TiTaHfRu3 (P3m1) was studied in r2SCAN+SOC, where its ΔHf equals -0.69 eV atom⁻¹.
Within PET-OMAD-S (machine-learned potential), TaTiRu6 (P4/mmm) is found to have a bulk modulus B0 of 268 GPa.